{"compound": "ordered Mg₀.₁₂₅Zn₀.₈₇₅Se", "space_group": "F4̄3m, No. 216", "system": "Feᵢ, atomically ordered alloy, growth limit most favourable to defect formation, iron chemical potential of 0 eV measured from the element", "method": "r2SCAN with HSE06 band edges", "remark": "a lower state may be missing; an unsure finite-size correction; not checked against measurements", "defect formation energy ΔH_D,q (q = +3, E_F = E_V) [eV]": -0.15}
{"compound": "cristobalite-like GeSe₂", "space_group": "I4̄2d, No. 122", "system": "Rh_{Ge}, best-case growth conditions for incorporation, μ_Rh = -1.18 eV and μ_Ge = -0.49 eV with the elemental standard states as zero", "method": "r2SCAN+rVV10 with HSE06 band edges", "remark": "not checked against measurements", "defect formation energy ΔH_D,q (q = +2, E_F = E_V) [eV]": 1.74, "defect formation energy ΔH_D,q (q = +1, E_F = E_V) [eV]": 1.63, "defect formation energy ΔH_D,q (q = 0, E_F = E_V) [eV]": 2.20, "defect formation energy ΔH_D,q (q = -1, E_F = E_V) [eV]": 3.30, "defect formation energy ΔH_D,q (q = -2, E_F = E_V) [eV]": 5.31, "defect formation energy ΔH_D,q (q = -3, E_F = E_V) [eV]": 7.16}
{"compound": "BN", "space_group": "F4̄3m, No. 216", "system": "Sr_{B}, best-case growth conditions for incorporation, μ_Sr = -1.38 eV and μ_B = -1.6 eV with the elemental standard states as zero", "method": "r2SCAN with HSE06 band edges", "remark": "not converged with the cell's size; not checked against measurements", "defect formation energy ΔH_D,q (q = -1, E_F = E_V) [eV]": 17.23, "defect formation energy E^f for a mid-gap Fermi level [eV]": 14.34}
{"compound": "ordered Mg₀.₅Zn₀.₅Se", "space_group": "P4̄m2, No. 115", "system": "Rh_{Zn}, ordered alloy, at the chemical-potential limit that minimizes the defect formation energy, μ_Rh = -0.05 eV and μ_Zn = -0.82 eV referenced to the elements", "method": "r2SCAN+rVV10 with HSE06 band edges", "remark": "not checked against measurements", "defect formation energy ΔH_D,q (q = +2, E_F = E_V) [eV]": 0.96, "defect formation energy ΔH_D,q (q = +1, E_F = E_V) [eV]": 1.13, "defect formation energy ΔH_D,q (q = 0, E_F = E_V) [eV]": 1.84, "defect formation energy ΔH_D,q (q = -1, E_F = E_V) [eV]": 4.09, "defect formation energy ΔH_D,q (q = -2, E_F = E_V) [eV]": 7.41, "defect formation energy E^f for a mid-gap Fermi level [eV]": 1.84}
{"compound": "rhombohedral AlLaO₃", "space_group": "R3̄c, No. 167", "system": "Ag_{Al}, using elemental reference phases for the atomic chemical potentials", "method": "HSE", "remark": "not checked against measurements", "defect formation energy ΔH_D,q (q = -2, E_F = E_V) [eV]": 16.10}
{"compound": "wurtzite CdSe", "space_group": "P63mc", "system": "K on Cd's site, with chemical potentials relative to the elements of 0 eV for K and 0 eV for Cd", "method": "r2SCAN+rVV10 with HSE06 band edges", "remark": "not converged with the cell's size; not checked against measurements", "defect formation energy ΔH_D,q (q = +1, E_F = E_V) [eV]": 0.92, "defect formation energy ΔH_D,q (q = -1, E_F = E_V) [eV]": 1.37, "defect formation energy E^f for a mid-gap Fermi level [eV]": 0.58}
{"compound": "ordered Ga₀.₂₅Al₀.₇₅P", "space_group": "P4̄3m, No. 215", "system": "Bᵢ, atomically ordered alloy, growth limit most favourable to defect formation, boron chemical potential of -0.2 eV measured from the element", "method": "r2SCAN with HSE06 band edges", "remark": "a lower state may be missing; an unsure finite-size correction; not checked against measurements", "defect formation energy ΔH_D,q (q = +3, E_F = E_V) [eV]": 1.95}
{"compound": "rhombohedral BaTiO3", "space_group": "R3m", "system": "Ru on Ba's site, in the growth that favours it most, with chemical potentials relative to the elements of 0 eV for Ru and -5.1 eV for Ba", "method": "r2SCAN with HSE06 band edges", "remark": "not converged with the cell's size; not checked against measurements", "defect formation energy ΔH_D,q (q = -1, E_F = E_V) [eV]": 6.14}